Computed values

| Formula | System | Method | Remark | Result |
|---|---|---|---|---|
| Ni(cyclo[CCHCHCHCH]) adsorbed on Ni/Si-terminated NiSi(010) (axes b < a < c) | - | optB88-vdW//rev-vdW-DF2 | the same calculation in rev-vdW-DF2 missed its lab check | formation energy with Ni(s), CH4(g) and H2(g) as reference states 4.70 eV |
| H_i close to the Si(001)–Si3N4 boundary | 1.0 Å into the Si from interface 1, bonded to 1 N at charge +1, bonded to 1 Si at charge -1, Fermi level at the VBM of Si, against H2 molecules | HSE | one site in one model; not checked against measurements | ΔHf (q = +1) -0.29 eV; ΔHf (q = 0) 0.88 eV; ΔHf (q = -1) 1.39 eV |